{"formula": "lanthanum magnesium iridium arsenide (La2MgIr4As3)", "sg": "#115", "xc": "r²SCAN", "La 5d partial density of states at the Fermi level per eV per La atom": 0.42, "La 4f partial density of states at the Fermi level per eV per La atom": 0.086, "Ir 5d partial density of states at the Fermi level per eV per Ir atom": 0.31, "As 4s partial density of states at the Fermi level per eV per As atom": 0.030, "As 4p partial density of states at the Fermi level per eV per As atom": 0.21}
{"formula": "Mg4Pd5Pt4", "sg": "I4/m", "xc": "r²SCAN", "real part of the dielectric function at 633 nm": -8.8, "ε_2 at 633 nm": 21}
{"formula": "iron germanide (Fe7Ge4)", "sg": "#63", "xc": "r²SCAN", "avg. Bader vol. (Fe) [Å3]": 11.2, "avg. Bader vol. (Ge) [Å3]": 15.8}
{"formula": "Hf-Pt-Zn compound HfPt2Zn2", "sg": "#70", "xc": "r²SCAN", "shortest Zn–Zn bond length [angstrom]": 2.55, "minimum Pt–Zn interatomic distance [angstrom]": 2.57, "minimum Hf–Pt interatomic distance [angstrom]": 2.73}